Calculated properties

compound; system; method; remark; In 1s XPS binding energy shift (initial-state approximation) referenced to the mean of all In sites in the defect-free film [eV]; defect-induced initial-state shift in the In 1s binding energy of the same atom [eV]
amorphous mixed oxide of indium, gallium and zinc in the atomic proportions 2:2:1; "In atom (bonded to 5 O; to 6 O without the defect; 3.58 Å from the defect) at interstitial H (charge -1; as H on metal; nearest metals Zn at 1.6 Å, In at 2.3 Å, In at 2.6 Å, Ga at 3.4 Å and In at 3.6 Å)"; r2SCAN meta-GGA; "not checked against measurements; a learned potential made the glass; usually not the lowest form at this charge; without the cell's charged background, about 0.2 eV higher per unit of positive charge; with the core hole its sign may differ"; 0.26; 0.14
non-crystalline InGaZnO4 formed by cooling at 270 kelvin per picosecond; "In atom (with a share of the trapped electrons; neighbours O at 2.16, 2.19, 2.19, 2.25 and 2.55 Å; nearest metal Zn at 2.63 Å; 2.0 Å from the defect) at an O vacancy (charge 0; the missing O was bonded to 1 In, 1 Ga and 2 Zn; nearest metals Zn at 1.8 Å, Ga at 1.9 Å, In at 2.0 Å, Zn at 2.5 Å and Zn at 3.7 Å)"; r2SCAN meta-GGA; "not checked against measurements; a learned potential made the glass; with the core hole its sign may differ"; 0.34; 0.20
amorphous mixed oxide of indium, gallium and zinc in the atomic proportions 10:1:1; "In atom (bonded to 5 O; 2.88 Å from the defect) at interstitial H (charge +1; as a hydroxyl; nearest metals In at 2.5 Å, In at 2.6 Å, In at 2.7 Å, In at 2.9 Å and In at 3.1 Å)"; r2SCAN meta-GGA; "not checked against measurements; a learned potential made the glass; includes a lasting rearrangement of the glass; without the cell's charged background, about 0.2 eV higher per unit of positive charge; with the core hole its sign may differ"; 0.19; 0.00
amorphous mixed oxide of indium, gallium and zinc in the atomic proportions 4:1:1; "In atom (neighbours O at 2.17, 2.21, 2.24, 2.25 and 2.26 Å; H at 1.85 Å; nearest metal Ga at 3.20 Å; 1.85 Å from the defect) at an O vacancy holding one H (charge -1; as H on metal; the missing O was bonded to 4 In; nearest metals Ga at 1.7 Å, In at 1.7 Å, In at 1.8 Å, In at 3.2 Å and Zn at 3.6 Å)"; r2SCAN meta-GGA; "not checked against measurements; a learned potential made the glass; it may ionize in a larger cell; metals trap two of the electrons, and in HSE06 such forms are almost never as stable as charge +1; without the cell's charged background, about 0.2 eV higher per unit of positive charge; with the core hole its sign may differ"; 0.17; 0.32
amorphous mixed oxide of indium, gallium and zinc in the atomic proportions 2:1:1; "In atom (bonded to 5 O; 3.29 Å from the defect) at interstitial H (charge -1; as a hydroxyl; nearest metals In at 2.6 Å, Zn at 2.6 Å, In at 2.6 Å, In at 2.6 Å and Zn at 2.7 Å)"; r2SCAN meta-GGA; "not checked against measurements; a learned potential made the glass; it may ionize in a larger cell; metals trap two of the electrons, and in HSE06 such forms are almost never as stable as charge +1; without the cell's charged background, about 0.2 eV higher per unit of positive charge; with the core hole its sign may differ"; 0.11; 0.04
amorphous mixed oxide of indium, gallium and zinc in the atomic proportions 5:1:6; "In atom (bonded to 6 O; 3.70 Å from the defect) at an O vacancy (charge +2; the missing O was bonded to 2 In and 2 Zn; nearest metals Zn at 1.9 Å, In at 2.2 Å, In at 2.3 Å, Zn at 2.6 Å and Ga at 3.2 Å)"; r2SCAN meta-GGA; "not checked against measurements; a learned potential made the glass; without the cell's charged background, about 0.2 eV higher per unit of positive charge; with the core hole its sign may differ"; 0.22; 0.13
amorphous mixed oxide of indium, gallium and zinc in the atomic proportions 4:2:3; "In atom (bonded to 5 O; 3.95 Å from the defect) at an O vacancy (charge 0; the missing O was bonded to 1 In, 1 Ga and 1 Zn; nearest metals In at 1.4 Å, Zn at 1.9 Å, Zn at 2.7 Å, Ga at 3.1 Å and In at 3.4 Å)"; r2SCAN meta-GGA; "not checked against measurements; a learned potential made the glass; with the core hole its sign may differ"; -0.24; 0.02
amorphous In-Ga oxide (In:Ga = 2:1); "In atom (bonded to 6 O; 3.52 Å from the defect) at interstitial H (charge -1; as H on metal; nearest metals In at 1.8 Å, In at 2.2 Å, Ga at 2.3 Å, In at 2.6 Å and Ga at 3.5 Å)"; r2SCAN meta-GGA; "not checked against measurements; a learned potential made the glass; usually not the lowest form at this charge; without the cell's charged background, about 0.2 eV higher per unit of positive charge; with the core hole its sign may differ"; -0.33; -0.09
amorphous In-Zn-O with In:Zn = 1:1; "In atom (bonded to 5 O; 3.88 Å from the defect) at interstitial H (charge -1; as H on metal; nearest metals Zn at 1.7 Å, Zn at 1.8 Å, In at 2.2 Å, Zn at 3.3 Å and Zn at 3.3 Å)"; r2SCAN meta-GGA; "not checked against measurements; a learned potential made the glass; usually not the lowest form at this charge; includes a lasting rearrangement of the glass; without the cell's charged background, about 0.2 eV higher per unit of positive charge; with the core hole its sign may differ"; 0.09; 0.15
amorphous In-Zn-O with In:Zn = 1:3; "In atom (bonded to 5 O; 2.50 Å from the defect) at an O vacancy holding two H (charge +2; as one H on metal and a hydroxyl; the missing O was bonded to 1 In and 3 Zn; nearest metals Zn at 1.9 Å, Zn at 1.9 Å, In at 2.4 Å, Zn at 2.5 Å and Zn at 3.0 Å)"; r2SCAN meta-GGA; "not checked against measurements; a learned potential made the glass; without the cell's charged background, about 0.2 eV higher per unit of positive charge; with the core hole its sign may differ"; 0.18; 0.24
amorphous In-Ga-O with In:Ga = 1:1; "In atom (bonded to 6 O; 3.42 Å from the defect) at interstitial H (charge -1; as a hydroxyl; nearest metals Ga at 2.5 Å, In at 2.6 Å, Ga at 2.8 Å, In at 3.2 Å and In at 3.3 Å)"; r2SCAN meta-GGA; "not checked against measurements; a learned potential made the glass; metals trap two of the electrons, and in HSE06 such forms are almost never as stable as charge +1; without the cell's charged background, about 0.2 eV higher per unit of positive charge; with the core hole its sign may differ"; -0.28; 0.15
amorphous mixed oxide of indium, gallium and zinc in the atomic proportions 1:3:2; "In atom (bonded to 5 O; 3.93 Å from the defect) at an O vacancy holding one H (charge -1; as H on metal; the missing O was bonded to 2 In, 1 Ga and 1 Zn; nearest metals Ga at 1.8 Å, In at 1.9 Å, Zn at 2.6 Å, In at 3.0 Å and Ga at 3.6 Å)"; r2SCAN meta-GGA; "not checked against measurements; a learned potential made the glass; it may ionize in a larger cell; metals trap two of the electrons, and in HSE06 such forms are almost never as stable as charge +1; without the cell's charged background, about 0.2 eV higher per unit of positive charge; with the core hole its sign may differ"; 0.22; -0.10
amorphous mixed oxide of indium, gallium and zinc in the atomic proportions 3:1:1; "In atom (bonded to 5 O; 3.87 Å from the defect) at an O vacancy holding one H (charge -1; as H on metal; the missing O was bonded to 3 In and 1 Ga; nearest metals Ga at 1.4 Å, In at 2.0 Å, In at 2.5 Å, In at 3.6 Å and Ga at 3.9 Å)"; r2SCAN meta-GGA; "not checked against measurements; a learned potential made the glass; metals trap two of the electrons, and in HSE06 such forms are almost never as stable as charge +1; without the cell's charged background, about 0.2 eV higher per unit of positive charge; with the core hole its sign may differ"; -0.12; 0.00
amorphous mixed oxide of indium, gallium and zinc in the atomic proportions 3:1:2; "In atom (bonded to 5 O; 3.89 Å from the defect) at an O vacancy (charge 0; the missing O was bonded to 1 In, 2 Ga and 1 Zn; nearest metals In at 1.7 Å, Ga at 2.0 Å, Zn at 2.1 Å, Ga at 2.2 Å and In at 3.7 Å)"; r2SCAN meta-GGA; "not checked against measurements; a learned potential made the glass; it may ionize in a larger cell; with the core hole its sign may differ"; -0.10; 0.30
amorphous In-Zn-O with In:Zn = 5:1; "In atom (bonded to 5 O; to 4 O without the defect; 3.90 Å from the defect) at an O vacancy holding one H (charge +1; as H on metal; the missing O was bonded to 4 In; nearest metals In at 2.0 Å, In at 2.2 Å, In at 2.8 Å, In at 3.0 Å and In at 3.6 Å)"; r2SCAN meta-GGA; "not checked against measurements; a learned potential made the glass; without the cell's charged background, about 0.2 eV higher per unit of positive charge; with the core hole its sign may differ"; -0.05; 0.05
amorphous mixed oxide of indium, gallium and zinc in the atomic proportions 2:1:2; "In atom (bonded to 6 O; 2.70 Å from the defect) at an O vacancy (charge +2; the missing O was bonded to 3 In and 1 Zn; nearest metals In at 2.1 Å, Zn at 2.1 Å, In at 2.3 Å, In at 2.7 Å and In at 3.3 Å)"; r2SCAN meta-GGA; "not checked against measurements; a learned potential made the glass; without the cell's charged background, about 0.2 eV higher per unit of positive charge; with the core hole its sign may differ"; 0.57; 0.22
amorphous-phase In2O3; "In atom (bonded to 6 O; 2.67 Å from the defect) at interstitial H (charge +1; as a hydroxyl; nearest metals In at 2.5 Å, In at 2.6 Å, In at 2.7 Å, In at 2.8 Å and In at 3.0 Å)"; r2SCAN meta-GGA; "not checked against measurements; a learned potential made the glass; without the cell's charged background, about 0.2 eV higher per unit of positive charge; with the core hole its sign may differ"; -0.21; 0.20
amorphous In-Ga-O with In:Ga = 3:1; "In atom (bonded to 6 O; 3.43 Å from the defect) at an O vacancy holding two H (charge +2; as one H on metal and a hydroxyl; the missing O was bonded to 3 In; nearest metals In at 1.8 Å, In at 2.2 Å, In at 2.3 Å, In at 3.7 Å and In at 3.7 Å)"; r2SCAN meta-GGA; "not checked against measurements; a learned potential made the glass; without the cell's charged background, about 0.2 eV higher per unit of positive charge; with the core hole its sign may differ"; -0.04; 0.08
amorphous mixed oxide of indium, gallium and zinc in the atomic proportions 1:1:2; "In atom (bonded to 5 O; 2.34 Å from the defect) at an O vacancy (charge +2; the missing O was bonded to 1 In, 1 Ga and 2 Zn; nearest metals Zn at 1.8 Å, In at 2.3 Å, Zn at 2.5 Å, Zn at 3.0 Å and Ga at 3.1 Å)"; r2SCAN meta-GGA; "not checked against measurements; a learned potential made the glass; includes a lasting rearrangement of the glass; without the cell's charged background, about 0.2 eV higher per unit of positive charge; with the core hole its sign may differ"; 0.11; 0.04
amorphous In-Ga-Zn oxide (In:Ga:Zn = 1:4:1); "In atom (with a share of the trapped electrons; neighbours O at 2.13, 2.18, 2.20 and 2.26 Å; nearest metal Ga at 2.65 Å; 4.54 Å from the defect) at interstitial H (charge -1; as a hydroxyl; nearest metals Ga at 2.4 Å, In at 2.4 Å, Ga at 2.6 Å, Ga at 2.7 Å and Ga at 3.3 Å)"; r2SCAN meta-GGA; "not checked against measurements; a learned potential made the glass; metals trap two of the electrons, and in HSE06 such forms are almost never as stable as charge +1; includes a lasting rearrangement of the glass; without the cell's charged background, about 0.2 eV higher per unit of positive charge; with the core hole its sign may differ"; -0.12; -0.13
amorphous In-Ga-O with In:Ga = 1:2; "In atom (with a share of the trapped electrons; neighbours O at 2.01, 2.10 and 2.22 Å; nearest metal Ga at 2.49 Å; 2.19 Å from the defect) at an O vacancy (charge 0; the missing O was bonded to 1 In and 2 Ga; nearest metals Ga at 1.6 Å, Ga at 1.8 Å, In at 2.2 Å, Ga at 3.2 Å and Ga at 3.5 Å)"; r2SCAN meta-GGA; "not checked against measurements; a learned potential made the glass; with the core hole its sign may differ"; 0.09; 0.20
amorphous mixed oxide of indium, gallium and zinc in the atomic proportions 5:1:3; "In atom (bonded to 5 O; 3.35 Å from the defect) at an O vacancy holding one H (charge -1; as H on metal; the missing O was bonded to 3 In and 1 Zn; nearest metals In at 1.7 Å, Zn at 2.1 Å, In at 2.5 Å, In at 2.6 Å and In at 3.4 Å)"; r2SCAN meta-GGA; "not checked against measurements; a learned potential made the glass; it may ionize in a larger cell; metals trap two of the electrons, and in HSE06 such forms are almost never as stable as charge +1; without the cell's charged background, about 0.2 eV higher per unit of positive charge; with the core hole its sign may differ"; -0.27; -0.08
amorphous mixed oxide of indium, gallium and zinc in the atomic proportions 2:1:3; "In atom (bonded to 5 O; 3.81 Å from the defect) at interstitial H (charge -1; as a hydroxyl; nearest metals Zn at 2.5 Å, Zn at 2.6 Å, In at 2.7 Å, In at 2.9 Å and Zn at 2.9 Å)"; r2SCAN meta-GGA; "not checked against measurements; a learned potential made the glass; it may ionize in a larger cell; metals trap two of the electrons, and in HSE06 such forms are almost never as stable as charge +1; without the cell's charged background, about 0.2 eV higher per unit of positive charge; with the core hole its sign may differ"; 0.07; -0.13
amorphous In-Zn-O with In:Zn = 1:2; "In atom (bonded to 6 O; 3.12 Å from the defect) at interstitial H (charge +1; as a hydroxyl; nearest metals Zn at 2.4 Å, Zn at 2.6 Å, Zn at 2.6 Å, Zn at 2.6 Å and Zn at 2.7 Å)"; r2SCAN meta-GGA; "not checked against measurements; a learned potential made the glass; the structure isn't a minimum in HSE06; without the cell's charged background, about 0.2 eV higher per unit of positive charge; with the core hole its sign may differ"; 0.34; 0.07
amorphous mixed oxide of indium, gallium and zinc in the atomic proportions 3:2:1; "In atom (bonded to 5 O; 3.75 Å from the defect) at interstitial H (charge -1; as a hydroxyl; nearest metals In at 2.6 Å, In at 2.7 Å, In at 2.9 Å, In at 2.9 Å and Ga at 3.2 Å)"; r2SCAN meta-GGA; "not checked against measurements; a learned potential made the glass; it may ionize in a larger cell; metals trap two of the electrons, and in HSE06 such forms are almost never as stable as charge +1; without the cell's charged background, about 0.2 eV higher per unit of positive charge; with the core hole its sign may differ"; -0.16; -0.09